- S diffusion along the fcc-Rh (001) Σ5 twist grain boundary: DFT-r2SCAN (remark: this method missed its lab check) activation energy including any defect formation (along [310]) 1.13 eV, activation energy including any defect formation (along [-130]) 1.11 eV, activation energy in the easiest direction minus the bulk's -1.06 eV, activation energy in the easiest direction minus the bulk's, plus the segregation energy -2.41 eV
- Cu diffusion along the (20-21)[1-210] symmetric tilt grain boundary in hcp Ru: DFT-r2SCAN (remark: this method missed its lab check) activation energy including any defect formation (along [1-210]) 3.10 eV, activation energy including any defect formation (along [10-1-4]) 4.41 eV, activation energy in the easiest direction minus the bulk's -1.64 eV, activation energy in the easiest direction minus the bulk's, plus the segregation energy -2.21 eV
- B diffusion along the coincidence interface of Mo(001) with TiN(001), 8:9 coincidence cell, rotation angle 45°, TiN strained by -0.7% and -0.7%: DFT-r2SCAN (remark: this method missed its lab check; an idealized interface) activation energy including any defect formation (along [010]) 1.71 eV, activation energy including any defect formation (along [-100]) 1.71 eV, activation energy in the easiest direction minus the bulk's 0.42 eV, activation energy in the easiest direction minus the bulk's, plus the segregation energy -2.54 eV
- intragranular diffusion of Si in bulk Mo: DFT-r2SCAN (remark: this method missed its lab check) activation energy including any defect formation 4.24 eV
- Nb transport along the Σ11 (113)/[1-10] symmetric tilt grain boundary in face-centred cubic Ir: RPBE (remark: the same calculation in r2SCAN missed its lab check) activation energy including any defect formation (along [1-10]) 2.58 eV, activation energy including any defect formation (along [33-2]) 3.56 eV, activation energy in the easiest direction minus the bulk's -1.52 eV, activation energy in the easiest direction minus the bulk's, plus the segregation energy -1.61 eV
- intragranular diffusion of W in bulk Cu: DFT-r2SCAN (remark: this method missed its lab check) activation energy including any defect formation 2.27 eV
- Zr diffusion along the coincidence interface of Cu(001) with TiN(001), matched at 13:9 surface cells, rotated by 33.7°, TiN strained by 1.5% and 1.5%: RPBE (remark: the same calculation in r2SCAN missed its lab check; an idealized interface) activation energy including any defect formation (along [110]) 1.60 eV, activation energy including any defect formation (along [-110]) 1.60 eV
- Te diffusion along the coincidence interface of Rh(111) with Al-terminated α-Al2O3(0001), matched at 3:1 surface cells, rotated by 30°, Al2O3 strained by -2.2% and -2.2%: RPBE (remark: the same calculation in r2SCAN missed its lab check; an idealized interface; the cell's two interfaces act on each other across the thin layer) activation energy including any defect formation (along [-101]) 1.75 eV, activation energy including any defect formation (along [1-21]) 1.75 eV, activation energy in the easiest direction minus the bulk's -1.16 eV, activation energy in the easiest direction minus the bulk's, plus the segregation energy -2.03 eV
- intragranular diffusion of Si in bulk W: RPBE (remark: the same calculation in r2SCAN missed its lab check) activation energy including any defect formation 4.69 eV
- Mg diffusion along the coincidence interface of Cu(111) with Ti(0001), matched at 4:3 surface cells, rotated by 30°, Ti strained by -0.6% and -0.6%: DFT-PBEsol (remark: the same calculation in r2SCAN missed its lab check; an idealized interface) activation energy including any defect formation (along [-101]) 1.68 eV, activation energy including any defect formation (along [1-21]) 1.68 eV
- Mg diffusion along the coincidence interface of Cu(111) with N-terminated wurtzite AlN(000-1), matched at 13:9 surface cells, rotated by 13.9°, AlN strained by -2.2% and -2.2%: DFT-PBEsol (remark: the same calculation in r2SCAN missed its lab check; an idealized interface; the cell's two interfaces act on each other across the thin layer) activation energy including any defect formation (along [-101]) 1.31 eV, activation energy including any defect formation (along [1-21]) 1.31 eV, activation energy in the easiest direction minus the bulk's -0.57 eV, activation energy in the easiest direction minus the bulk's, plus the segregation energy -2.59 eV